Relaxed structures from a DFT study of Si on As's site next to Si on Ga's site in GaAs (F-43m)

They can include metastable forms, forms that only their symmetry keeps from distorting, and reference structures, such as a clean host or a free molecule. Many lattices were held, and may come from another functional. Learned potentials proposed many of the starting structures, and made any amorphous part.

A supercell with the defect (107 As, 107 Ga and 2 Si atoms), relaxed in r2SCAN:
216
Lattice="0 0 -17.0037 17.0042 0 0 0 -17.0043 0" pbc="T T T"
Ga 11.333 -16.999 -16.998
Ga 2.84 -8.506 -16.998
Ga 0.033 -5.653 -16.999
Ga 14.186 -2.801 -17.001
As 1.401 -15.607 -15.607
As 7.081 -15.59 -15.59
As 12.753 -15.585 -15.585
As 4.248 -12.758 -15.59
As 9.918 -12.753 -15.587
As 15.588 -12.754 -15.586
As 1.417 -9.92 -15.587
As 7.085 -9.92 -15.587
As 12.755 -9.917 -15.588
As 4.253 -7.085 -15.585
As 9.921 -7.083 -15.588
As 15.589 -7.071 -15.601
As 7.084 -4.25 -15.586
As 1.432 -4.248 -15.579
As 12.768 -4.249 -15.601
As 4.231 -1.431 -15.607
As 9.918 -1.417 -15.587
As 15.589 -1.402 -15.578
Ga 0.006 -14.182 -14.181
Ga 5.667 -14.172 -14.171
Ga 11.335 -14.17 -14.169
Ga 2.835 -11.34 -14.17
Ga 8.502 -11.337 -14.17
Ga 14.173 -11.336 -14.17
Ga 0.002 -8.495 -14.177
Ga 5.669 -8.504 -14.169
Ga 11.337 -8.501 -14.171
Ga 2.834 -5.672 -14.164
Ga 8.502 -5.666 -14.171
Ga 14.174 -5.665 -14.171
Ga -0.001 -2.836 -14.175
Ga 5.656 -2.828 -14.182
Ga 11.344 -2.832 -14.178
Ga 2.833 -0.001 -14.188
Ga 8.499 0.001 -14.17
Ga 14.166 0 -14.164
As 4.248 -15.59 -12.757
As 9.918 -15.588 -12.753
As 15.588 -15.586 -12.753
As 1.415 -12.756 -12.756
As 7.084 -12.754 -12.754
As 12.754 -12.753 -12.753
As 4.25 -9.92 -12.753
As 9.919 -9.919 -12.754
As 15.589 -9.916 -12.756
As 1.417 -7.087 -12.75
As 7.085 -7.084 -12.753
As 12.755 -7.083 -12.755
As 4.251 -4.25 -12.754
As 9.922 -4.249 -12.757
As 15.588 -4.25 -12.752
As 1.417 -1.416 -12.758
As 7.082 -1.419 -12.756
As 12.75 -1.417 -12.75
Ga 2.835 -14.171 -11.339
Ga 8.502 -14.17 -11.336
Ga 14.173 -14.171 -11.336
Ga 0.002 -11.337 -11.336
Ga 5.668 -11.337 -11.336
Ga 11.336 -11.337 -11.336
Ga 2.833 -8.504 -11.334
Ga 8.501 -8.502 -11.337
Ga 14.171 -8.503 -11.338
Ga 0 -5.668 -11.337
Ga 5.667 -5.666 -11.336
Ga 11.335 -5.667 -11.338
Ga 2.833 -2.831 -11.341
Ga 8.501 -2.833 -11.337
Ga 14.17 -2.834 -11.337
Ga 0.003 -0.001 -11.341
Ga 5.668 0.001 -11.339
Ga 11.334 -0.001 -11.334
As 1.417 -15.588 -9.92
As 7.085 -15.588 -9.92
As 12.754 -15.588 -9.917
As 4.25 -12.753 -9.92
As 9.919 -12.753 -9.919
As 15.589 -12.757 -9.915
As 1.415 -9.916 -9.916
As 7.084 -9.919 -9.919
As 12.754 -9.919 -9.92
As 4.249 -7.083 -9.917
As 9.918 -7.084 -9.92
As 15.588 -7.085 -9.919
As 1.418 -4.25 -9.921
As 12.753 -4.25 -9.92
As 7.081 -4.249 -9.916
As 4.25 -1.417 -9.92
As 9.922 -1.418 -9.916
As 15.587 -1.416 -9.921
Ga 2.839 -16.999 -8.505
Ga 0.002 -14.178 -8.494
Ga 5.669 -14.17 -8.503
Ga 11.337 -14.171 -8.501
Ga 2.833 -11.334 -8.503
Ga 8.501 -11.337 -8.502
Ga 14.171 -11.338 -8.502
Ga -0.001 -8.496 -8.495
Ga 5.667 -8.501 -8.501
Ga 11.334 -8.504 -8.504
Ga 2.833 -5.664 -8.5
Ga 8.5 -5.667 -8.503
Ga 14.165 -5.673 -8.508
Ga 0.002 -2.832 -8.508
Ga 5.66 -2.832 -8.494
Ga 11.342 -2.835 -8.496
Ga 8.504 -0.001 -8.504
Ga 14.174 -0.001 -8.5
As 4.253 -15.585 -7.085
As 9.921 -15.588 -7.084
As 15.589 -15.601 -7.07
As 1.417 -12.75 -7.087
As 7.085 -12.753 -7.084
As 12.755 -12.755 -7.083
As 4.25 -9.917 -7.083
As 9.918 -9.92 -7.084
As 15.588 -9.92 -7.085
As 1.416 -7.074 -7.074
As 7.083 -7.083 -7.084
As 12.752 -7.086 -7.086
As 9.918 -4.25 -7.086
As 15.586 -4.252 -7.094
As 4.237 -4.249 -7.07
As 1.418 -1.415 -7.089
As 7.088 -1.417 -7.088
As 12.764 -1.417 -7.075
Ga 0.033 -17.001 -5.651
Ga 2.834 -14.165 -5.671
Ga 8.502 -14.171 -5.666
Ga 14.174 -14.171 -5.664
Ga 0 -11.338 -5.667
Ga 5.667 -11.336 -5.665
Ga 11.336 -11.338 -5.667
Ga 2.833 -8.501 -5.664
Ga 8.5 -8.503 -5.667
Ga 14.166 -8.508 -5.672
Ga 5.667 -5.665 -5.664
Ga 11.33 -5.673 -5.673
Ga 16.982 -5.665 -5.664
Ga 14.174 -2.855 -5.665
Ga 2.837 -2.801 -5.652
Ga 8.501 -2.834 -5.668
Ga 5.674 0 -5.672
Ga 11.338 -0.001 -5.664
As 7.085 -15.586 -4.251
As 4.252 -12.754 -4.25
As 1.418 -9.921 -4.25
As 12.753 -9.92 -4.25
As 9.919 -7.085 -4.251
As 15.586 -7.094 -4.252
As 12.744 -4.252 -4.252
As 7.086 -4.25 -4.25
As 9.917 -1.416 -4.251
As 1.433 -15.579 -4.248
As 12.768 -15.601 -4.249
As 9.923 -12.757 -4.25
As 15.589 -12.753 -4.25
As 7.081 -9.916 -4.25
As 4.237 -7.071 -4.249
As 1.374 -4.217 -4.216
As 15.622 -1.461 -4.216
As 4.26 -1.402 -4.249
Ga 14.174 -5.665 -2.856
Ga 14.187 -17.001 -2.801
Ga 0 -14.177 -2.834
Ga 5.657 -14.182 -2.828
Ga 11.344 -14.178 -2.832
Ga 2.833 -11.342 -2.831
Ga 8.502 -11.337 -2.832
Ga 14.171 -11.338 -2.834
Ga 0.003 -8.508 -2.831
Ga 5.661 -8.495 -2.832
Ga 11.343 -8.496 -2.835
Ga 2.838 -5.653 -2.801
Ga 8.501 -5.668 -2.834
Si 0.028 -2.809 -2.807
Ga 5.663 -2.836 -2.835
Ga 11.33 -2.832 -2.832
Ga 2.779 -0.057 -2.813
Ga 8.497 -0.001 -2.831
As 15.622 -4.217 -1.46
Si 1.379 -1.453 -1.455
As 4.231 -15.607 -1.433
As 9.918 -15.588 -1.418
As 15.59 -15.579 -1.401
As 1.418 -12.758 -1.416
As 7.082 -12.756 -1.419
As 12.751 -12.75 -1.417
As 4.251 -9.92 -1.417
As 9.922 -9.916 -1.419
As 15.588 -9.921 -1.416
As 1.419 -7.089 -1.415
As 7.088 -7.087 -1.417
As 12.764 -7.074 -1.418
As 9.917 -4.25 -1.417
As 4.259 -4.248 -1.402
As 7.08 -1.416 -1.417
As 12.749 -1.415 -1.416
Ga 2.779 -2.813 -0.056
Ga 0.021 -0.057 -0.055
Ga 2.833 -14.189 -0.001
Ga 8.499 -14.171 0.001
Ga 14.167 -14.165 0
Ga 0.003 -11.342 -0.001
Ga 5.668 -11.34 0.001
Ga 11.335 -11.334 -0.001
Ga 8.504 -8.504 -0.001
Ga 14.174 -8.501 -0.001
Ga 5.674 -5.672 0
Ga 11.338 -5.664 -0.001
Ga 8.497 -2.831 -0.001
Ga 5.65 -0.001 -0.002
